[ωB97X-D3(BJ)] reactant complex of the gas-phase ligand exchange Ni(tmeda)Cl2 + SiH3N(CH3)2 → Ni(N(CH3)2)(tmeda)Cl + SiH3Cl, triplet; tmeda: tetramethylethylenediamine: silicon–chlorine distance for the bond that the reaction forms = 2.95 Å, Mayer bond index of the Si-Cl bond that the reaction creates = 0.16
[rev-vdW-DF2] SiH4* → SiH3* + H* on Ni/Si-terminated NiSi(111) with 0.6 iPr-dad per nm², 1.54 nm² cell, iPr-dad: 1,4-diisopropyl-1,4-diazabutadiene (remark: this method missed its lab check on clean surfaces' barriers): activation energy (E_a) relative to the adsorbed reactant state = 0.13 eV, E_a,rev (from separately adsorbed products) = 1.38 eV, saddle-point energy with respect to the gaseous reactant = -0.15 eV
[PBEsol on HSE06 geometries] HfZrO4 (No. 7), Sr-vacancy pair (Sr(Hf)–V(O)), polar orthorhombic phase, Hf and Zr in alternate (001) planes, charge -1, spin 1/2, on the O site with 2 Hf and 1 Zr at a mean 2.11 Å, about C1 symmetry, nucleus: Sr with 7 O at 2.33 to 2.89 Å, part of the defect, 3.67 Å from the atom with the most spin (remark: the isotropic part lacks core polarization): a_iso(⁸⁷Sr) = -58.2 MHz, ⁸⁷Sr anisotropic hyperfine coupling b (A∥ = a + 2b) = -6.17 MHz
[RPBE] Al diffusion along the Σ13 (431)[-111] symmetric tilt grain boundary in bcc Mo (remark: the same calculation in r2SCAN missed its lab check): segregation energy, E_seg, with respect to the most stable bulk site in Mo (negative for attraction) = -0.11 eV
[r2SCAN+rVV10] a free-standing (101) film of 4 cation layers cut from polar orthorhombic (Pca21) HfO2, polar axis c, bare (remark: not checked against measurements; it may have no barrier to the lower form; only metastable): vacuum level offset ΔE_vac (positive polar face minus negative polar face) = -1.14 eV
[rev-vdW-DF2//r2SCAN+rVV10] amorphous ZrF4, reaction ZrI3* + F* + SiI4(g) → ZrI4* + SiFI3(g) at a top Zr atom (originally bonded to 6 F), 1.39 nm² cell (remark: not checked against measurements; one site of one small amorphous model): reaction energy of ligand uptake = -0.11 eV
[DFT-r2SCAN] non-crystalline In-Ga oxide of metal composition In:Ga = 1:5, Ga atom (bonded to 5 O; 3.79 Å from the defect) at an O vacancy (charge +2; the missing O was bonded to 1 In and 2 Ga; nearest metals Ga at 1.9 Å, In at 2.2 Å, Ga at 2.3 Å, Ga at 3.2 Å and Ga at 3.3 Å) (remark: such values missed their lab check; a learned potential made the glass): ⁷¹Ga quadrupolar coupling constant C_Q = 15.4 MHz, EFG asymmetry parameter η = 0.30
[r2SCAN + transition-state theory with a kT/h prefactor] an As dangling bond (backed by three Ga) near the interface of HfO2 on GaAs(110), 1.2 Å into the GaAs from interface 2, the lower (110) face of GaAs against HfO2, total charge 0, reaction: As• + NH3 → As-NH2 + H (remark: one path at one site in one model; the released atom ends up bonded, not free; more than one step, with one saddle converged; not checked against measurements): log10(k_f/s⁻¹) with zero-point energy correction at 125 °C = -13.7, log10(k_f/s⁻¹) with zero-point energy correction at 400 °C = -2.6
[RPBE at r2SCAN's lattice] CuAu-I ordered InGaAs2 (No. 115), Si-Zn pair (Si(Ga)–Zn(Ga)), In and Ga in alternate (001) planes (the real alloy is mostly random), charge 0, Cs symmetry, local vibrational mode: the highest of 3: harmonic vibrational frequency (64-site supercell, single k-point) = 373 cm^-1
[optB86b-vdW on r2SCAN geometries] W2N (No. 141), K-on-W substitution (remark: not checked against measurements; the host's order may not be its lowest): defect formation energy of dissolved K, chemical potentials fixed by bulk K and bulk W = 2.76 eV
[binary-encounter-Bethe (BEB) theory on G0W0 levels//ωB97X-D3(BJ)] gaseous Zr(SiH3)Cl3, name: trichloro(silyl)zirconium (remark: not checked against measurements): k_iz (Maxwellian, T_e = 2 eV) = 4.3e-16 m³/s, k_iz (Maxwellian, T_e = 3 eV) = 4e-15 m³/s, k_iz (Maxwellian, T_e = 5 eV) = 2.7e-14 m³/s, k_iz (Maxwellian, T_e = 10 eV) = 1.4e-13 m³/s
[rev-vdW-DF2//r2SCAN+rVV10] initially bare ZrN(100), after adsorbing 1.2 Br per nm², reaction 1/2 Br2(g) → Br(surface), 0.84 nm² cell (remark: not checked against measurements): mean energy of reaction for building up this coverage from zero = -2.84 eV
[LAK on r2SCAN geometries] non-crystalline In-Zn oxide of metal composition In:Zn = 2:1, O atom (neighbours Zn at 1.92 Å (which has 3 O), Zn at 1.98 Å (4 O), In at 2.11 Å (5 O), In at 2.57 Å (5 O); 2.47 Å from the defect) at interstitial H (charge -1; as H on metal; nearest metals In at 1.7 Å, Zn at 1.8 Å, In at 2.1 Å, In at 3.3 Å and In at 3.4 Å) (remark: such values missed their lab check; a learned potential made the glass; usually not the lowest form at this charge): ¹⁷O NMR quadrupolar coupling parameter C_Q = 3.77 MHz, EFG asymmetry parameter η = 0.38
[r2SCAN molecular dynamics] H-terminated Si(111) (initially one H per surface Si) with 5.2 H atoms per nm² replaced by Br, recoil ejection of SiBr from the surface, kick along the outward normal to the group SiBr as a whole, which has 3 Si-Si bonds to the surface and whose Si lies 2.23 Å below the highest atom, 1.15 nm² cell at 0 K, one trajectory after a recoil of 16.42 eV, the departing fragment being the kicked atoms with any ligands that hung on them, less any that have broken away: kinetic energy associated with the fragment's normal velocity at 9.63 fs = 15.55 eV, kinetic energy associated with the fragment's normal velocity at 19.78 fs = 13.46 eV, kinetic energy associated with the fragment's normal velocity at 30.3 fs = 11.27 eV, kinetic energy associated with the fragment's normal velocity at 41.35 fs = 9.74 eV, kinetic energy associated with the fragment's normal velocity at 54.94 fs = 8.55 eV, kinetic energy associated with the fragment's normal velocity at 67.28 fs = 7.61 eV
[DFT-r2SCAN] an extra Cr atom in hydrogenated amorphous silicon nitride (SiN:H) with 20% H, charge 0, mean over cells (remark: the glass is a bond-switching model; the guest binds to a flaw of the glass in some cells): Bader charge of chromium (Cr) at the beginning of the diffusion hop = 1.26 e, total magnetic moment in the initial state of migration = 4 μB, distance from Cr to its nearest atom at the start of migration = 1.76 Å, distortion energy of the amorphous matrix in the initial state of migration = 5.09 eV
[DFT-r2SCAN] amorphous indium gallium zinc oxide with an atomic ratio of In:Ga:Zn = 3:2:1, Zn atom (bonded to 4 O; 3.06 Å from the defect) at an O vacancy (charge 0; the missing O was bonded to 1 In, 2 Ga and 1 Zn; nearest metals In at 1.6 Å, Ga at 1.6 Å, Ga at 2.7 Å, Zn at 3.1 Å and Ga at 3.2 Å) (remark: not checked against measurements; a learned potential made the glass; the structure isn't a minimum in HSE06; with the core hole its sign may differ): Zn 1s binding energy shift without final-state effects, relative to the Zn average in the defect-free film = 0.13 eV, initial-state chemical shift of the Zn 1s XPS binding energy from the same atom's defect-free value = 0.18 eV
[RPBE] Bi at the coincidence interface of Mo(110) with Al-terminated α-Al2O3(0001), one solute atom per 0.77 nm², matched at 11:4 surface cells, rotated by 7.1°, Al2O3 strained by 2.4% and -3.9% (remark: the same calculation in r2SCAN missed its lab check; an idealized interface, with no sites tried inside the Al2O3; the cell's two interfaces act on each other across the thin layer): ΔW_sep per solute atom (Rice-Wang), solute on the Mo fracture surface, negative for embrittlement = -3.04 eV
[HSE06 on r2SCAN geometries] Ge (No. 227), palladium interstitial at the Lomer edge dislocation, Burgers vector 1/2⟨110⟩, line along ⟨110⟩, glide plane (001), core structure: 5/7 ring, one defect per 16.1 Å of line (remark: the same calculation in r2SCAN missed its lab check in Si; an electronic state is unsure; the crystal between the cell's cores is strongly sheared): dislocation binding energy of the defect with charge 0, positive if attractive = 1.00 eV
[DFT-r2SCAN] BAs (No. 216), O substituting for As at the B core of a 30° Shockley partial, Burgers vector 1/6⟨112⟩, line along ⟨110⟩, glide plane (111), core structure: glide set, with its core atoms paired along the line, one defect per 13.5 Å of line: nearest-neighbor distance of O at the dislocation core, charge state 0 = 1.42 Å, q_Löwdin(O) at the dislocation core, defect charge q = 0 = -0.42 e, m_Hirshfeld(O) at the dislocation core, q = 0 = 0.03 μB, core-centre distance of the minimum-energy site, charge 0 = 1.9 Å, excess Voronoi volume, in the undecorated dislocation core, of the lowest-energy site for defect charge 0 = 12.3 %
[PBEsol on HSE06 geometries] c-BN, C-vacancy pair (C(N)–V(N)), charge state +1, total spin 1/2, point group approx. Cs: net unpaired spin on all boron atoms combined = 0.78 electrons, net unpaired spin on all carbon atoms combined = 0.04 electrons, net unpaired spin on all nitrogen atoms combined = 0.18 electrons
[DD-r2SCAN + one-dimensional multiphonon theory with HSE06 coupling] wurtzite GaN (P63mc), P on N's site next to interstitial Ga, net spin 0 μB at charge +3 and 1 μB at charge +2, in a metastable form at charge +2 (remark: one charge is never the lowest (negative U); from an extrapolated curve; near or past the s-wave limit, so it only shows fast capture; depends on where the coupling is taken; such values missed their lab check badly, and real capture can be far faster): direct multiphonon-emission cross section for conduction-band electron capture at 300 K, q = +3 = 7.3e-14 cm²
[HSE06 on r2SCAN geometries] Sb2Te3, antimony recoil atom, tetradymite structure, recoiling atom with 6 Te bonds, 140-atom supercell, 0 K, at the r2SCAN+rVV10 lattice, about 3° off the direction of one bond, heading into that neighbour, 3° from the nearest bond, 54° from the c axis, trajectory line 0.1 Å from the Te atom 3.0 Å ahead, single trajectory, PKA energy 14.3 eV (remark: not checked against measurements): stored energy E_stored of the displacement damage after structural relaxation = 2.78 eV
[DD-r2SCAN] anatase TiO2 (No. 141), N-on-O substitution, spin magnetic moments of 1 and 0 μB in charge states +2 and +1, respectively, metastable in charge state +1 (remark: one charge is never the lowest (negative U); it has rearranged away from the named sites): (+2/+1) thermodynamic transition level above the valence band edge = 3.05 eV, (+2/+1) thermodynamic transition level below the conduction band edge = 0.92 eV
[DFT-PBEsol] NiSi2 (No. 225), Co on Ni's site near Ni on Si's site (remark: not checked against measurements; the real crystal may never be dilute in its defects; probably only metastable against splitting into two defects): formation energy relative to that of Co on Si's site = -0.86 eV
[PBE0-D3(BJ)//ωB97X-D3(BJ)] gaseous Nb(CF3)Cl4, name: tetrachloro(trifluoromethyl)niobium (remark: not checked against measurements): ionisation energy (vertical) = 10.66 eV, adiabatic ionisation potential (AIP) = 8.91 eV, vertical electron affinity (VEA) = 2.71 eV, adiabatic electron affinity EA_ad = 3.21 eV, E(neutral) − E(anion) at the anion's equilibrium geometry = 3.69 eV
[transition-state theory on r2SCAN+rVV10] single Sn adatom at an A step (with a square microfacet) of Re(0001) (remark: this method missed its lab check on barriers; only a scale, as the barrier is under 3 kT): terrace hopping rate per path at 25 °C = 2.3e+11 s⁻¹, terrace hopping rate per path at 100 °C = 3.1e+11 s⁻¹, terrace hopping rate per path at 250 °C = 4.4e+11 s⁻¹, terrace hopping rate per path at 400 °C = 5.4e+11 s⁻¹
[HSE06 (relaxed in HSE06)] interstitial H in amorphous In-Ge oxide (In:Ge = 5:1), Fermi level at the conduction band minimum, against ½H2 (remark: a learned potential made the glass; not checked against measurements): formation energy standard deviation among defect sites, charge +1 = 0.28 eV, site-to-site standard deviation of the defect formation energy (q = -1, hydride only for q = -1) = 0.25 eV
[DFT-HSE06] wurtzite AlN (P63mc), Sc on Al's site next to Y on Al's site, in its lowest form at each charge (remark: the pair may not be bound; not checked against measurements): defect level E(+1/0) − E_v, hydrostatic strain with ΔV/V₀ = -1.5% = 0.107 eV, defect level E(+1/0) − E_v, hydrostatic strain with ΔV/V₀ = +1.5% = 0.097 eV, ε(+1/0) − E_VBM at -2% biaxial (001) strain = 0.304 eV, thermodynamic transition level (+1/0) relative to the valence band maximum, uniaxial stress along [100] giving -1% strain, energetically preferred orientation = 0.150 eV, thermodynamic transition level (+1/0) relative to the valence band maximum, uniaxial stress along [100] giving +1% strain, energetically preferred orientation = 0.073 eV
[r2SCAN+rVV10//rev-vdW-DF2] bond cleavage in adsorbed SiBr3I yielding SiBr3* + I* on the Mo/Si termination of tetragonal MoSi2(110) (remark: the same calculation in rev-vdW-DF2 missed its lab check; the barrier may be too low, as DFT didn't follow the whole path): activation energy (E_a) relative to the adsorbed reactant state = 0.30 eV, saddle-point energy with respect to the gaseous reactant = -2.29 eV
[harmonic transition-state theory on r2SCAN+rVV10//rev-vdW-DF2] the reaction N2O* → N2* + O* on Ru(0001) precovered with 1.3 dmbd per nm², 1.59 nm² cell, dmbd: 2,3-dimethylbutadiene (remark: the same calculation in rev-vdW-DF2 missed its lab check on clean surfaces' barriers): log10 of the forward rate constant in s⁻¹ at 200 °C = 11.4, log10 of the forward rate constant in s⁻¹ at 300 °C = 11.7, log10 of the forward rate constant in s⁻¹ at 400 °C = 12.0, log10 of the reverse rate constant in s⁻¹ at 300 °C, per site at unit coverages = -15.2, log10 of the unblocked reaction probability per gas-surface encounter at 300 °C (no blocking by the layer) = 0.0
[r2SCAN + T-matrix] zinc-blende InAs, H-on-As substitution, neutral charge state, relaxed off-site H, interstitial-vacancy-like configuration (remark: not checked against measurements; the host's gap nearly or wholly closes in this functional): frequency of the lowest phonon-scattering resonance, sharp or broad, determined from scattering phase shifts = 1.2 THz
[DD-r2SCAN] zinc-blende InP, In antisite on the P site, μ_tot(q = +4) = 0 μB, μ_tot(q = +3) = 1 μB (remark: one charge is never the lowest (negative U); the carrier changes its orbital on the way; one vibration describes it poorly; from an extrapolated curve; such barriers missed their lab check, and real ones can be far lower): classical electron capture barrier at charge +4 from the configuration coordinate diagram = 0.25 eV